According to GGA-PBEsol, Mn2 U1 in Cmcm has a density of states within about 0.4 eV of the Fermi energy of 1.626 states/eV per atom.